gaseous Ga(EtCp)Me, name: (ethylcyclopentadienyl)(methyl)gallium | ωB97M-V//ωB97X-D3(BJ) | Ga(4s) character of the hole left by vertical ionisation: 38 % | C(2p) character of the hole left by vertical ionisation: 30 % | Ga(4p) character of the hole left by vertical ionisation: 21 % | fraction of the vertically ionized orbital outside the occupied free-atom shells: 4 % | r_rms of the orbital vacated on vertical ionisation: 2.0 angstrom
gaseous GaFCl, name: chlorofluorogallium | ωB97M-V//ωB97X-D3(BJ) | Ga(4s) character of the hole left by vertical ionisation: 46 % | Cl(3p) character of the hole left by vertical ionisation: 22 % | Ga(4p) character of the hole left by vertical ionisation: 15 % | F(2p) character of the hole left by vertical ionisation: 10 % | fraction of the vertically ionized orbital outside the occupied free-atom shells: 6 % | r_rms of the orbital vacated on vertical ionisation: 1.8 angstrom
gaseous GaMe(OMe), name: methoxo(methyl)gallium | ωB97M-V//ωB97X-D3(BJ) | Ga(4s) character of the hole left by vertical ionisation: 30 % | Ga(4p) character of the hole left by vertical ionisation: 28 % | C(2p) character of the hole left by vertical ionisation: 16 % | O(2p) character of the hole left by vertical ionisation: 12 % | fraction of the vertically ionized orbital outside the occupied free-atom shells: 7 % | r_rms of the orbital vacated on vertical ionisation: 1.8 angstrom
gaseous GaMeI, name: iodo(methyl)gallium | ωB97M-V//ωB97X-D3(BJ) | Ga(4s) character of the hole left by vertical ionisation: 28 % | Ga(4p) character of the hole left by vertical ionisation: 26 % | I(5p) character of the hole left by vertical ionisation: 20 % | C(2p) character of the hole left by vertical ionisation: 14 % | fraction of the vertically ionized orbital outside the occupied free-atom shells: 7 % | r_rms of the orbital vacated on vertical ionisation: 2.1 angstrom